Calculated properties

formula & space group & system & method & remark & KE(defect B)/KE(mode) & modal KE fraction (N neighbour, 1.65 Å from defect B) & proportion of the vibrational mode's kinetic energy carried by an N neighbour 1.63 Å away from the B of the defect (greater share of 2 such neighbours) & proportion of the vibrational mode's kinetic energy carried by an N neighbour 1.63 Å away from the B of the defect (lesser share of 2 such neighbours) & angle between the c axis and the displacement of the defect B atom [deg] \\
\hline
wurtzite GaN & P6$_{3}$mc & (As$_\text{N}$ + B$_\text{Ga}$) complex, charge 0, Cs symmetry, local vibrational mode: the 2nd highest of 5 & r²SCAN & may lie within the host's longitudinal optical band & 0.34 & 0.17 & 0.07 & 0.07 & 87 \\